First-principles data

At the PBEsol, harmonic level, La2Os2I in P63/mmc (element: Os) shows a root-mean-square displacement of Os along one axis at 298 K by PBEsol of 0.118 Å.